At the DFT-r2SCAN level, tetragonal CaMnZnP in P4/nmm, tetragonal (remark: metallic, and in good metals electrons carry most of the heat) shows a B/G of 2.16, a longitudinal sound velocity of 4.50 km/s, a shear-wave speed cs of 2.41 km/s, a Debye sound velocity vD of 2.69 km/s, a Debye temperature of 295 K and a theoretical minimum κL of 0.70 W/mK.